* amorphous 2:1:3 indium-gallium-zinc oxide, O atom (bonded to 1 In and 2 Ga; 1.85 Å from the defect) at an O vacancy (charge +2; the missing O was bonded to 2 Ga and 1 Zn; nearest metals Ga at 1.4 Å, Zn at 2.2 Å, Ga at 2.5 Å, Zn at 2.7 Å and Zn at 2.8 Å): r2SCAN (remark: such values missed their lab check; a learned potential made the glass; includes a lasting rearrangement of the glass) ¹⁷O quadrupole coupling constant (C_Q) 5.03 MHz, electric field gradient asymmetry parameter 0.03
* c-elemental silicon, In on a lattice site adjacent to Se on a lattice site, charge 0, spin 1/2, about C3v symmetry, nucleus: Se with 3 Si at 2.48 Å and 1 In at 2.74 Å, part of the defect, 2.48 Å from the atom with the most spin: PBEsol on HSE06 geometries (remark: probably depends on the cell's size; the isotropic part lacks core polarization; in a test radical the isotropic part was over 25% off the all-electron value) selenium-77 isotropic hfcc 1021 MHz, ⁷⁷Se dipolar hyperfine constant T (A∥ = A_iso + 2T) 7.09 MHz
* wurtzite aluminium nitride (space group #186), Be-for-Al substitution adjacent to a Zn-for-Al substitution, charge +1, spin 3/2, about Cs symmetry, nucleus: N with 1 Be at 1.77 Å, 2 Al at 1.92 Å and 1 Zn at 2.17 Å, 3.11 Å from the atom with the most spin: HSE06 (remark: a lower, rearranged state exists; a state with opposed spins is lower; the ground state is unsure) p-projected spin magnetization within the atom's PAW sphere 0.427 electrons
* quartz (silicon dioxide) (space group #154), Hf-for-Si substitution adjacent to an interstitial K atom, charge +1, atom: O with 1 Si at 1.62 Å, 1 Hf at 1.97 Å and 1 K at 2.58 Å, 2.0 Å from the defect: HSE06 ΔSCF on r²SCAN geometries (remark: such values missed their lab check) O 1s binding energy shift with respect to the pristine bulk 0.10 eV
* zinc-blende gallium(III) arsenide (space group #216), Si-for-As substitution adjacent to a vacant Ga site, spin state with total moment 0 μB for defect charge -2 and 1 μB for defect charge -3: DD-r²SCAN (remark: the pair isn't bound at some charges) configuration coordinate displacement ΔQ for the -2/-3 transition 2.15 amu^½ Å, largest shift in atomic position between the relaxed -2 and -3 charge states 0.20 Å
* alpha-tellurium(IV) oxide (space group #92), Ir-for-Te substitution, under the most favourable growth conditions for the dopant, Δμ_Ir = -0.66 eV and Δμ_Te = -0.97 eV relative to the elemental phases: r²SCAN with HSE06 band edges (remark: not checked against measurements) formation energy (charge -4, Fermi level at VBM) 14.76 eV, ΔHf (EF = E_VBM + Eg/2) 2.75 eV
* tungsten semicarbide (space group #162), Ga diffusion by exchange with a vacancy, occupying the W lattice site, associated with a missing W atom: optB86b-vdW on r²SCAN geometries (remark: not checked against measurements; activation energies built on it missed their lab check) activation energy for migration in the [001] direction 3.09 eV, upper-bound activation energy for migration in three dimensions 3.52 eV, highest saddle-point energy for solute jumps, relative to the most stable solute–vacancy pair 2.73 eV
* amorphous Ga-Zn oxide (Ga:Zn = 1:5), Zn atom (bonded to 4 O; 3.76 Å from the defect) at an O vacancy (charge +2; the missing O was bonded to 1 Ga and 2 Zn; nearest metals Ga at 1.8 Å, Zn at 2.1 Å, Zn at 2.5 Å, Zn at 3.2 Å and Zn at 3.6 Å): HSE06 on r²SCAN geometries (remark: such values missed their lab check; a learned potential made the glass) zinc-67 quadrupolar coupling C_Q 28.8 MHz
* the gas-phase ligand exchange PtH2(MeCp)(CH3) + AlH3 → PtH3(MeCp) + AlH2(CH3): ωB97X-D3(BJ) reaction entropy change ΔS at 298 K and a pressure of 1 bar 29.6 J/(mol K), reaction zero-point energy change ΔE_ZPE 0.9 kJ mol⁻¹
* T-phase (P42/nmc) HfO2 (110) film with 6 layers of metal ions and vacuum on both sides, indexed with a = 3.6 Å, b = 3.6 Å, c = 5.2 Å, coverage of 2 NH3 per 26 Å² on each surface: one-shot HSE06 on r²SCAN+rVV10 orbitals and geometries (remark: not checked against measurements; it may have no barrier to the lower form; only metastable) surface energy γ (mean of both faces, relative to the crystal and free NH3 at 0 K) 1.07 J m-2, energy with respect to the bulk monoclinic (P21/c) phase and isolated NH3 at 0 K 445.0 meV per cation
* NiF2(110) slab, top Ni atom (originally bonded to 5 F) carrying 1 I (the surface has 1 F fewer), surface unit cell of 1.20 nm²: r²SCAN+rVV10 QTAIM charge of the Ni atom 1.39 e, outward atomic displacement of Ni 0.03 Å, minimum Ni-surface bond length 1.99 Å, remaining surface coordination of the Ni atom, ligands excluded 5
* orthorhombic Hf0.5Zr0.5O2(100) on amorphous SiO2, O atom (bonded to 2 Si at 1.60 to 1.67 Å with an angle of 119°; 4.6 Å from the defect's centre; 1.8 Å into the amorphous SiO2 from the interface) at an O vacancy with 2 La in place of Hf and Zr beside it (charge 0; 0.8 Å into the orthorhombic Hf0.5Zr0.5O2 from the interface) in a stack: HSE06 (remark: one small model of the interface; the alloy is an ordered stand-in; includes a wider rearrangement of the stack; atoms move off their sites) ground-state intrinsic atomic orbital charge q_IAO of O -0.90 e